First-principles data

rhombohedral Zr2TiFe3 (R-3m, #166) by PET-OMat-S (machine-learned potential) => formation energy -0.26 eV per atom
orthorhombic TaWSi2 (Amm2, #38) by PET-OMat-S (machine-learned potential) => formation energy -0.21 eV per atom
tetragonal PdRh2Zn (I-4m2, #119) by HSE06 => formation energy -0.27 eV per atom
monoclinic MgAgInTe3 (Cm, #8) by BLYP+SOC (remark: doubtful: it includes the strain energy of another functional's geometry) => formation energy -0.55 eV per atom
tetragonal Ti4WRu3 (P4/mmm, #123) by r2SCAN+rVV10 => formation energy -0.62 eV per atom
tetragonal MoRh3Al2 (P4/mmm, #123) by RPA@r2SCAN => formation energy -0.78 eV per atom
hexagonal Ti5CN4 (P-6m2, #187) by MACE-MPA-0 (machine-learned potential) => formation energy -1.23 eV per atom
CsLiHgTe2 (Cmme) by r²SCAN => formation energy -0.91 eV per atom